Computed values

the product complex of the gas-phase ligand exchange BH(CH3)2 + AlH3 → BH2CH3 + AlH2(CH3), singlet; ωB97X-D3(BJ); MBO of the extra H–Al bond between the two reactants: 0.44; Hirshfeld partial charge summed over the first reactant's atoms: -0.27 e